Calculated properties

Compound; Space group; Method; Remark; ω_max(Γ) [cm^-1]
Mg₃Nb₂O₈; Cmce, orthorhombic; r2SCAN meta-GGA; without LO-TO splitting; 872